Task: estimate the one-shot HSE06 on r²SCAN+rVV10 orbitals and geometries result for a freestanding ZrO2 membrane with (110) faces and 6 cation layers, derived from the tetragonal P42/nmc polymorph (indexed with a = 3.6 Å, b = 3.6 Å, c = 5.2 Å, clean slab biaxially strained by +1.5%, symmetry fixed) (remark: this method missed its lab check; keeps its phase only while its symmetry is held; the k-mesh can miss a band edge).
Answer: IP (bulk VBM, average of both sides) 8.68 eV